Computed values

the aqueous oxidation of the Si-Si bond of Si(NH2)3-SiH3 (a cluster model of silicon-rich nitride) by peracetic acid, 3 further explicit waters, etchant at 1 mol/L, multistep oxidation by ωB97M-V/SMD//B3LYP-D4 (remark: this method missed its lab check; the change with temperature is unreliable) -> Gibbs energy of activation at 80 °C taken as the largest increase from the reactants or any preceding minimum 46.7 kJ mol⁻¹, base-10 logarithm of the per-bond Eyring rate in s⁻¹ at 80 °C and an etchant concentration of 1 mol L⁻¹ 6.0
the aqueous oxidation of the Si-Si bond of SiF3-Si(OH)3 (a cluster model of silicon) by peracetic acid, 3 further explicit waters, etchant at 1 mol/L, multistep oxidation by ωB97M-V/SMD//B3LYP-D4 (remark: this method missed its lab check; the change with temperature is unreliable) -> Gibbs energy of activation at 80 °C taken as the largest increase from the reactants or any preceding minimum 47.0 kJ mol⁻¹, base-10 logarithm of the per-bond Eyring rate in s⁻¹ at 80 °C and an etchant concentration of 1 mol L⁻¹ 5.9
HF-assisted hydrolysis of the Si–O bond in the SiO2 cluster model Si(OSiH3)3-OH in aqueous solution, 3 further explicit waters, etchant at 1 mol/L, associative path by ωB97M-V/SMD//B3LYP-D4 (remark: this method missed its lab check; the change with temperature is unreliable) -> Gibbs energy of activation at 80 °C taken as the largest increase from the reactants or any preceding minimum 96.3 kJ mol⁻¹, base-10 logarithm of the per-bond Eyring rate in s⁻¹ at 80 °C and an etchant concentration of 1 mol L⁻¹ -1.4
aqueous cleavage of the Si-N bond of Si(NH2)3-N(SiH3)2 (a cluster model of silicon nitride) by H2O2 with its O-O bond intact, 3 further explicit waters, etchant at 1 mol/L, associative path by ωB97M-V/SMD//B3LYP-D4 (remark: this method missed its lab check; the change with temperature is unreliable; probably overstates the barrier, as another protonated group would leave first; rough, as its top isn't a saddle; ωB97M-V's Si-N barriers are far below those from measured etch rates) -> ΔG‡ at 80 °C (maximum rise in G from the reactants or any prior on- or off-path minimum) 78.8 kJ mol⁻¹, base-10 logarithm of the per-bond Eyring rate in s⁻¹ at 80 °C and an etchant concentration of 1 mol L⁻¹ 1.2
aqueous scission of the Si-Si bond in Si(OH)2-Si by water, assisted by H3PO4, on the edge of a 10-atom silicon cage terminated with H, a cluster model of Si (100), 3 further explicit waters, etchant at 1 mol/L, associative path by ωB97M-V/SMD//B3LYP-D4 (remark: this method missed its lab check; the change with temperature is unreliable) -> Gibbs energy of activation at 80 °C taken as the largest increase from the reactants or any preceding minimum 98.9 kJ mol⁻¹, base-10 logarithm of the per-bond Eyring rate in s⁻¹ at 80 °C and an etchant concentration of 1 mol L⁻¹ -1.8, Gibbs energy of activation at 160 °C taken as the largest increase from the reactants or any preceding minimum 117.7 kJ mol⁻¹, base-10 logarithm of the per-bond Eyring rate in s⁻¹ at 160 °C and an etchant concentration of 1 mol L⁻¹ -1.2
aqueous-phase Ti–N bond scission by Cl⁻ in the model cluster Ti(OH)3-NHTi(OH)3 for the oxidised surface of titanium nitride, 3 further explicit waters, etchant at 1 mol/L, a path on which the metal first binds the new group by ωB97M-V/SMD//B3LYP-D4 (remark: this method missed its lab check; the change with temperature is unreliable; the metal has fewer neighbors than in many solids, so may react far more easily than its film; the metal may hold too few waters; ωB97M-V's barriers on metals are below measured ones; forms with a further bridge, which can be much lower, were left out) -> Gibbs energy of activation at 80 °C taken as the largest increase from the reactants or any preceding minimum 32.1 kJ mol⁻¹, base-10 logarithm of the per-bond Eyring rate in s⁻¹ at 80 °C and an etchant concentration of 1 mol L⁻¹ 8.1
SiGe cluster model Si(GeH3)F2-H undergoing Si-H oxidation by aqueous HO2⁻, 3 further explicit waters, etchant at 1 mol/L, multistep oxidation by ωB97M-V/SMD//B3LYP-D4 (remark: this method missed its lab check; the change with temperature is unreliable; probably too high, as this functional overestimates saddles with a long O-O bond) -> ΔG‡ at 80 °C (maximum rise in G from the reactants or any prior on- or off-path minimum) 79.7 kJ mol⁻¹, base-10 logarithm of the per-bond Eyring rate in s⁻¹ at 80 °C and an etchant concentration of 1 mol L⁻¹ 1.1
the aqueous cleavage of the Si-N bond of Si(NHSiH3)F2-NHSiH3 (a cluster model of silicon nitride) by H2PO4⁻, 3 further explicit waters, etchant at 1 mol/L, associative path by ωB97M-V/SMD//B3LYP-D4 (remark: this method missed its lab check; the change with temperature is unreliable; ωB97M-V's Si-N barriers are far below those from measured etch rates) -> Gibbs energy of activation at 80 °C taken as the largest increase from the reactants or any preceding minimum 49.1 kJ mol⁻¹, base-10 logarithm of the per-bond Eyring rate in s⁻¹ at 80 °C and an etchant concentration of 1 mol L⁻¹ 5.6, Gibbs energy of activation at 160 °C taken as the largest increase from the reactants or any preceding minimum 65.0 kJ mol⁻¹, base-10 logarithm of the per-bond Eyring rate in s⁻¹ at 160 °C and an etchant concentration of 1 mol L⁻¹ 5.1
the aqueous cleavage of the Si-N bond of SiF3-N(CH3)SiH3 (a cluster model of SiCN) by acid hydrolysis with H3O⁺, 3 further explicit waters, etchant at 1 mol/L, associative path by ωB97M-V/SMD//B3LYP-D4 (remark: this method missed its lab check; the change with temperature is unreliable; ωB97M-V's Si-N barriers are far below those from measured etch rates) -> Gibbs energy of activation at 80 °C taken as the largest increase from the reactants or any preceding minimum 73.9 kJ mol⁻¹, base-10 logarithm of the per-bond Eyring rate in s⁻¹ at 80 °C and an etchant concentration of 1 mol L⁻¹ 1.9, Gibbs energy of activation at 160 °C taken as the largest increase from the reactants or any preceding minimum 90.9 kJ mol⁻¹, base-10 logarithm of the per-bond Eyring rate in s⁻¹ at 160 °C and an etchant concentration of 1 mol L⁻¹ 2.0
the aqueous oxidation of the Ge-Ge bond of Ge(GeH3)(OH)F-GeH3 (a cluster model of germanium) by HO2⁻, 3 further explicit waters, etchant at 1 mol/L, multistep oxidation by ωB97M-V/SMD//B3LYP-D4 (remark: this method missed its lab check; the change with temperature is unreliable; probably too high, as this functional overestimates saddles with a long O-O bond; ωB97M-V's barriers for Ge and SiGe are far above those from measured etch rates) -> Gibbs energy of activation at 80 °C taken as the largest increase from the reactants or any preceding minimum 74.9 kJ mol⁻¹, base-10 logarithm of the per-bond Eyring rate in s⁻¹ at 80 °C and an etchant concentration of 1 mol L⁻¹ 1.8
oxidation by aqueous H2O2 plus NH3 of the Si-Si back bond of Si(OH)-Si at a corner of an H-capped Si10 cluster ((111) model), 3 further explicit waters, etchant at 1 mol/L, its parts already together, multistep oxidation by ωB97M-V/SMD//B3LYP-D4 (remark: this method missed its lab check; the change with temperature is unreliable; rough, as its top isn't a saddle) -> Gibbs energy of activation at 80 °C taken as the largest increase from the reactants or any preceding minimum 70.0 kJ mol⁻¹, log10 of the Eyring rate constant per bond (s⁻¹) at 80 °C and 1 M preassociated etchant 2.5
aqueous-phase HF2⁻ + Ge(OGeH3)3-GeH3 step cleaving the Ge-Ge bond (cluster representation of germanium with native oxide), 3 further explicit waters, etchant at 1 mol/L, associative path by ωB97M-V/SMD//B3LYP-D4 (remark: this method missed its lab check; the change with temperature is unreliable; rough, as its top isn't a saddle; ωB97M-V's barriers for Ge and SiGe are far above those from measured etch rates) -> Gibbs energy of activation at 80 °C taken as the largest increase from the reactants or any preceding minimum 149.9 kJ mol⁻¹, base-10 logarithm of the per-bond Eyring rate in s⁻¹ at 80 °C and an etchant concentration of 1 mol L⁻¹ -9.3
H3O⁺-mediated Zr–O bond hydrolysis in Zr(OH)3–OZr(OH)3 (ZrO2 cluster model) in aqueous solution, no further explicit waters, etchant at 1 mol/L, hydrolysis by ωB97M-V/SMD//B3LYP-D4 (remark: this method missed its lab check; the change with temperature is unreliable; the metal has fewer neighbors than in many solids, so may react far more easily than its film; the metal may hold too few waters; with so few waters the barrier may be far off; ωB97M-V's barriers on metals are below measured ones; forms with a further bridge, which can be much lower, were left out) -> Gibbs energy of activation at 80 °C taken as the largest increase from the reactants or any preceding minimum 61.7 kJ mol⁻¹, base-10 logarithm of the per-bond Eyring rate in s⁻¹ at 80 °C and an etchant concentration of 1 mol L⁻¹ 3.7, Gibbs energy of activation at 160 °C taken as the largest increase from the reactants or any preceding minimum 62.7 kJ mol⁻¹, base-10 logarithm of the per-bond Eyring rate in s⁻¹ at 160 °C and an etchant concentration of 1 mol L⁻¹ 5.4